Computed values

Ca2RuZn6 [P-3m1, #164]
functional: optB88-vdW
cell volume per atom: 18.1 Å^3/atom